First-principles data

According to LDA, CuAgIn2S2Se2 (P1) has an energy of mixing from AgInSSe and CuInSSe in the Cc structure of 3.629 meV/atom.